Simulation summary

We ran r2SCAN+rVV10 on tetragonal LaBi2O4Cl (space group P4/mmm) and found that its density is 7.75 g/cm³, its energy above competing phases is -45 meV/atom and its cohesive energy is 4.97 eV/atom.